[MS0] thortveitite-type Sc2Ge2O7 (space group C2/m), W substituting for Ge, 1 in 6 (remark: doubtful: it includes the strain energy of another functional's geometry): substitution energy E_sub = 2.12 eV
[r²SCAN+SOC] HfRh₄Ga₃ (space group #123), point defect Si_Ga (site 2 of 3), 1 in 12 (remark: doubtful: it includes the strain energy of another functional's geometry): substitution energy E_sub = 0.41 eV
[MACE-MPA-0 (machine-learned potential)] Sc₃InS₆ (space group #146), point defect As_S (site 2 of 2), 1 in 24: substitution energy E_sub = 2.09 eV
[SevenNet-0 (machine-learned potential)] Pb₃SSeTe (space group #12), point defect P_S, 1 in 6: substitution energy E_sub = 1.35 eV